orthorhombic Ca2AgZn2 (space group #71) by DFT (PBEsol) -> formation enthalpy -0.27 eV atom⁻¹